First-principles data

compound & symmetry & system & method & result \\
\hline
CsI$_2$ & No. 12 & (100) in-plane biaxial strain of -1% & r2SCAN & energy relative to the unstrained cell 0.461 meV/atom; mean in-plane stress, positive in tension -0.142 GPa \\
zinc-blende BeS & No. 216 & (110) in-plane biaxial strain of +2% & PBEsol & energy relative to the unstrained cell 7.457 meV/atom; mean in-plane stress, positive in tension 4.163 GPa \\
GaN$_2$Y & No. 115 & uniaxial [100] strain of +1%, laterally clamped & LDA & energy relative to the unstrained cell 0.793 meV/atom; uniaxial stress, positive in tension 2.341 GPa \\
GeSi$_2$ & No. 74 & (001) plane strained biaxially by -3%, remaining dimensions unchanged & LDA & energy relative to the unstrained cell 26.08 meV/atom; mean in-plane stress, positive in tension -7.209 GPa \\
BiSbSeTe$_2$ & No. 10 & ε_[010] = -0.75%, uniaxial & r2SCAN+D3(BJ) & energy relative to the unstrained cell 0.359 meV/atom; uniaxial stress, positive in tension -0.478 GPa \\
4H-SiC & P63mc & -3.6% biaxial strain in the (0001) plane, other dimensions held & r2SCAN & energy relative to the unstrained cell 58.02 meV/atom; mean in-plane stress, positive in tension -26.89 GPa \\
AlNbTi & No. 194 & +1.2% [11-20]/[1-100] shear strain & MACE-MPA-0 (machine-learned potential) & energy relative to the unstrained cell 0.550 meV/atom; shear stress 0.874 GPa \\
chalcopyrite AgAlTe$_2$ & - & (110) in-plane biaxial strain of -1.6% & PBEsol & energy relative to the unstrained cell 3.801 meV/atom; mean in-plane stress, positive in tension -1.271 GPa \\
Ba$_4$GeS$_4$Se$_4$Si & No. 6 & ε_[010] = -0.75%, uniaxial & MACE-MPA-0 (machine-learned potential) & energy relative to the unstrained cell 0.239 meV/atom; uniaxial stress, positive in tension -0.337 GPa \\
CoNi$_2$ & No. 139 & (001) in-plane biaxial strain of -1% & EAM (force field) & energy relative to the unstrained cell 1.597 meV/atom; mean in-plane stress, positive in tension -2.198 GPa \\
Al$_3$N$_4$Sc & No. 6 & (100) in-plane biaxial strain of +3% & PET-OMat-S+D3(BJ) (machine-learned potential) & energy relative to the unstrained cell 18.30 meV/atom; mean in-plane stress, positive in tension 8.136 GPa \\
AgAlS$_4$Si & No. 82 & (001) in-plane biaxial strain of +0.5% & MACE-MPA-0 (machine-learned potential) & energy relative to the unstrained cell 0.139 meV/atom; mean in-plane stress, positive in tension 0.201 GPa \\
Co2FeAl & Fm-3m & -0.75% uniaxial strain along [111] & SevenNet-0 (machine-learned potential) & energy relative to the unstrained cell 0.497 meV/atom; uniaxial stress, positive in tension -1.842 GPa \\
Al$_6$AsP$_5$ & No. 21 & ε_[010] = +0.8%, uniaxial & GFN1-xTB (tight binding) & energy relative to the unstrained cell 0.280 meV/atom; uniaxial stress, positive in tension 0.528 GPa \\
Al$_2$InN$_3$ & No. 156 & (10-10) in-plane biaxial strain of +1.5% & PBEsol & energy relative to the unstrained cell 5.643 meV/atom; mean in-plane stress, positive in tension 4.938 GPa \\
TaPd & P4/nmm & -3% biaxial strain in the (001) plane & PET-OMat-S (machine-learned potential) & energy relative to the unstrained cell 22.65 meV/atom; mean in-plane stress, positive in tension -6.251 GPa \\